Simulation summary

## β-Ga2O3 (space group C2/m), Be on Ga's site next to Zr on Ga's site, in its lowest form at each charge
DFT-r2SCAN results
remark: the supercell may bias an open shell's anisotropy; not checked against measurements
∂E^f/∂ε_biax, (001) plane, tensile ε > 0, q = +1, E_F = VBM: -10 meV/%
linear coefficient of E_f(ε) for uniaxial stress in the [100] direction, ε > 0 in tension, charge state +1, ε_F at the VBM: 0 meV/%

## interstitial H near the interface between nitrided SiO2 and the (11-20) face of 4H-SiC, distance to interface 2 = 4.9 Å, in a-SiO2, CN(O) = 1 at q = +1, CN(Si) = 1 at q = -1
HISS results
remark: one site in one model; shallow levels aren't counted; its depth differs with its charge
q(E_F = E_VBM), 4H-SiC: 1 e
defect charge state with the Fermi level at the conduction band edge of 4H-SiC: -1 e

## alpha-gallium nitride, substitutional sodium on the gallium site (NaGa), q = +1, S = 3/2, without phonon–carrier scattering, n_def = 1×10²⁰ cm⁻³
HSE06 (partly with r²SCAN force constants) + T-matrix and Boltzmann transport results
remark: the same calculation in r2SCAN missed its lab check on dopants that give free carriers; leaves out scattering by the defect's spin or reorientation; the change in the bonds probably reaches beyond the atoms calculated; from a small supercell, whose images affect the defect strongly
mean phonon-defect scattering rate τ⁻¹ at 1 THz from the mass perturbation V_M alone: 0.019 ns⁻¹
mean phonon-defect scattering rate τ⁻¹ at 1.5 THz from the mass perturbation V_M alone: 0.093 ns⁻¹
mean phonon-defect scattering rate τ⁻¹ at 2 THz from the mass perturbation V_M alone: 0.29 ns⁻¹
mean phonon-defect scattering rate τ⁻¹ at 3 THz from the mass perturbation V_M alone: 1.4 ns⁻¹
mean phonon-defect scattering rate τ⁻¹ at 4 THz from the mass perturbation V_M alone: 4.7 ns⁻¹
mean phonon-defect scattering rate τ⁻¹ at 6 THz from the mass perturbation V_M alone: 36 ns⁻¹

## zinc blende GaN co-doped with 25% Sr and 25% Ge on the cation sites, relaxed lattice parameters and positions (zero stress), one Ga24Sr12Ge12N48 SQS, no configurational averaging
r²SCAN+rVV10 results
remark: not checked against measurements
unit-cell parameter a: 4.739 angstrom